[r²SCAN with semicore states] amorphous In-Ga oxide (In:Ga = 1:5), O atom (bonded to 3 Ga at 1.82 to 1.98 Å), defect-free, quenched sample 5 (remark: such values missed their lab check; a learned potential made the glass): ¹⁷O quadrupolar coupling constant C_Q = 4.71 MHz
[LAK on r²SCAN geometries] amorphous Ga-Zn oxide (Ga:Zn = 5:1), O atom (neighbours Ga at 1.78 Å (which has 4 O), Zn at 1.95 Å (5 O), Zn at 1.97 Å (4 O); 3.54 Å from the defect) at an O vacancy (charge 0; the missing O was bonded to 3 Ga and 1 Zn; nearest metals Ga at 1.6 Å, Ga at 1.8 Å, Ga at 2.1 Å, Zn at 2.7 Å and Ga at 3.5 Å) (remark: such values missed their lab check; a learned potential made the glass): ¹⁷O quadrupolar coupling constant C_Q = -4.66 MHz, asymmetry parameter η of the electric field gradient tensor = 0.89